Simulation summary

* B at the Σ3 (111)[1-10] symmetric tilt grain boundary of bcc W, one solute atom per 0.70 nm²: PBEsol (remark: the same calculation in r2SCAN missed its lab check) segregation energy from an interstitial site in bulk W (negative if bound) (most stable site) -3.51 eV